DFT results

Calculations on Gd2HfO5 in Cmcm with HSE06 hybrid DFT yield an electronic permittivity of 3.48, a refractive index of 1.87, a birefringence of 0.038, a reflectance below the gap of 0.091 and an electronic polarisability of 13.8 Å³ per formula unit. With r²SCAN+U and HSE06, we obtain for ZnV3O8 in Cm, No. 8 (remark: has imaginary modes) an electronic permittivity of 6.05, a refractive index of 2.46, a birefringence of 0.280, a reflectance below the gap of 0.178, an electronic polarisability of 20.6 Å³ per formula unit and a highest polar longitudinal frequency of 1048 cm-1. With HSE06 hybrid DFT, we obtain for SrInNbO5 in C2/c, No. 15 an electronic permittivity of 3.97, a refractive index of 1.99, a birefringence of 0.074, a reflectance below the gap of 0.110 and an electronic polarisability of 14.2 Å³ per formula unit. With HSE06 hybrid DFT, we obtain for monoclinic Rb2KYF6 an electronic permittivity of 1.95, a refractive index of 1.40, a birefringence of 0.004, a reflectance below the gap of 0.027 and an electronic polarisability of 11.3 Å³ per formula unit. With HSE06 hybrid DFT, we obtain for Te2Se in R3m an electronic permittivity of 22.3, a refractive index of 4.72, a birefringence of 1.728, a reflectance below the gap of 0.423 and an electronic polarisability of 19.4 Å³ per formula unit. Calculations on LiBiPd2O4 in P4/nmm, No. 129 with r2SCAN meta-GGA yield an electronic permittivity of 8.43, an ionic permittivity of 6.27, a refractive index of 2.90, a birefringence of 0.248, a reflectance below the gap of 0.238 and an electronic polarisability of 17.7 Å³ per formula unit. Calculations on MgGe2O5 in C2/c, No. 15 with r2SCAN meta-GGA (remark: has imaginary modes) yield an electronic permittivity of 3.47, a refractive index of 1.86, a birefringence of 0.041, a reflectance below the gap of 0.091, an electronic polarisability of 9.11 Å³ per formula unit and a highest polar longitudinal frequency of 909 cm-1. With r²SCAN and r²SCAN+rVV10, we obtain for Al2Te5 in Cmc2_1, No. 36 an electronic permittivity of 10.6, an ionic permittivity of 20.2, a refractive index of 3.26, a birefringence of 1.139, a reflectance below the gap of 0.281 and an electronic polarisability of 41.9 Å³ per formula unit. Calculations on MnFe3Nb8O24 in P1 with HSE06 hybrid DFT yield an electronic permittivity of 4.95, a refractive index of 2.23, a birefringence of 0.114, a reflectance below the gap of 0.144 and an electronic polarisability of 56.8 Å³ per formula unit. With HSE06 hybrid DFT, we obtain for Ba4ZrTi3O12 in R-3m an electronic permittivity of 4.41, a refractive index of 2.10, a birefringence of 0.067, a reflectance below the gap of 0.126 and an electronic polarisability of 35.9 Å³ per formula unit. Calculations on Li3(N2H4)(BH4)3 in P2_1, No. 4 with r2SCAN meta-GGA (remark: has imaginary modes) yield an electronic permittivity of 2.42, a refractive index of 1.56, a birefringence of 0.020, a reflectance below the gap of 0.047, an electronic polarisability of 15.1 Å³ per formula unit and a highest polar longitudinal frequency of 3495 cm-1. Calculations on LaY3N4 in P2/c, No. 13 with r2SCAN meta-GGA (remark: has imaginary modes) yield an electronic permittivity of 10.3, a refractive index of 3.21, a birefringence of 0.058, a reflectance below the gap of 0.275, an electronic polarisability of 22.6 Å³ per formula unit and a highest polar longitudinal frequency of 552 cm-1.